DFT results

zinc blende GaN with Mg on 4.17% of the cation sites and Ti on 4.17% of the cation sites (stress-free, one quasi-random Ga44Mg2Ti2N48 cell) was studied in PBEsol (remark: not checked against measurements), where its energy relative to the wurtzite phase equals 22.4 meV per formula unit.
Within LDA, zinc and silicon co-doped zinc blende Al$_{0.75}$Sc$_{0.25}$N, 2.08 at.% Zn and 2.08 at.% Si on the cation sublattice (no applied stress, one SQS realization with cell contents Al$_{34}$Sc$_{12}$SiZnN$_{48}$) (remark: not checked against measurements) is found to have an energy relative to the wurtzite phase of 94.1 meV per formula unit.
zinc blende GaN with O on 6.25% of the anion sites and compensating vacancies on 2.08% of the cation sites (stress-free, Ga47N45O3 cell) was studied in HSE06 on r²SCAN+rVV10 geometries (remark: not checked against measurements), where its energy relative to the wurtzite phase equals 21.4 meV per formula unit.
h-BN-like AlN with 83.3% Ga substitution on the cation sublattice, layers constrained to be planar (no applied stress, one SQS realization with cell contents Ga$_{40}$Al$_8$N$_{48}$) was studied in PBEsol (remark: not checked against measurements), where its energy relative to the wurtzite phase equals 437.6 meV per formula unit.
Within HSE06 on r²SCAN+rVV10 geometries, h-BN-like GaN with 8.33% Lu substitution on the cation sublattice, layers constrained to be planar (no applied stress, one SQS realization with cell contents Ga$_{44}$Lu$_4$N$_{48}$) (remark: not checked against measurements) is found to have an energy relative to the wurtzite phase of 418.6 meV per formula unit.
zinc blende GaN with Sc on 58.3% of the cation sites (stress-free, one quasi-random Sc28Ga20N48 cell) was studied in PBEsol (remark: not checked against measurements), where its energy relative to the wurtzite phase equals 120.9 meV per formula unit.
Within r²SCAN+rVV10, ZB Al$_{0.75}$Sc$_{0.25}$N with O at 6.25% of the anion sites and charge-balancing vacancies at 2.08% of the cation sites (no applied stress, one SQS realization with cell contents Al$_{35}$Sc$_{12}$N$_{45}$O$_3$) (remark: not checked against measurements) is found to have an energy relative to the wurtzite phase of 115.3 meV per formula unit.
Within LDA, rock-salt GaN doped with 8.33 at.% Sb (cation basis) (no applied stress, one SQS realization with cell contents Ga$_{44}$Sb$_4$N$_{48}$) (remark: the same calculation in r2SCAN+rVV10 missed its lab check; a structure has almost no gap, so the k-mesh may be too coarse) is found to have an energy relative to the wurtzite phase of 772.3 meV per formula unit.
h-BN-like AlN with 12.5% Sc substitution on the cation sublattice, layers constrained to be planar (no applied stress, one SQS realization with cell contents Al$_{42}$Sc$_6$N$_{48}$) was studied in r2SCAN (remark: not checked against measurements), where its energy relative to the wurtzite phase equals 165.5 meV per formula unit.
Within r²SCAN+rVV10, zinc blende AlN with La on 25% of the cation sites (stress-free, one quasi-random Al36La12N48 cell) (remark: not checked against measurements) is found to have an energy relative to the wurtzite phase of 101.2 meV per formula unit.
rs-Ga$_{0.75}$Sc$_{0.25}$N doped with 6.25% O (anion-site basis) and containing 2.08% compensating cation vacancies (cation-site basis) (no applied stress, one SQS realization with cell contents Ga$_{35}$Sc$_{12}$N$_{45}$O$_3$) was studied in LDA (remark: the same calculation in r2SCAN+rVV10 missed its lab check), where its energy relative to the wurtzite phase equals 395.6 meV per formula unit.
magnesium and molybdenum co-doped zinc blende AlN, 12.5 at.% Mg and 4.17 at.% Mo on the cation sublattice (no applied stress, one SQS realization with cell contents Al$_{40}$Mg$_6$Mo$_2$N$_{48}$) was studied in PBEsol (remark: not checked against measurements), where its energy relative to the wurtzite phase equals 48.9 meV per formula unit.
magnesium and tantalum co-doped zinc blende AlN, 33.3 at.% Mg and 16.7 at.% Ta on the cation sublattice (no applied stress, one SQS realization with cell contents Al$_{24}$Mg$_{16}$Ta$_8$N$_{48}$) was studied in HSE06 on r²SCAN+rVV10 geometries (remark: not checked against measurements), where its energy relative to the wurtzite phase equals 96.4 meV per formula unit.
Within PBEsol, zinc blende Al0.67Sc0.33N with In on 8.33% of the cation sites (stress-free, one quasi-random Al28Sc16In4N48 cell) (remark: not checked against measurements) is found to have an energy relative to the wurtzite phase of 88.6 meV per formula unit.
Within HSE06 on r²SCAN+rVV10 geometries, (Mg, Hf) co-doped layered hexagonal GaN with 16.7% Mg and 16.7% Hf on the cation sites, layers held flat (no applied stress, one SQS realization with cell contents Ga$_{32}$Mg$_8$Hf$_8$N$_{48}$) (remark: not checked against measurements) is found to have an energy relative to the wurtzite phase of 235.7 meV per formula unit.
Within r²SCAN+rVV10, zinc blende Al0.75Sc0.25N with Mg on 2.08% of the cation sites and O on 2.08% of the anion sites (stress-free, one quasi-random Al35Sc12MgN47O cell) (remark: not checked against measurements) is found to have an energy relative to the wurtzite phase of 102.9 meV per formula unit.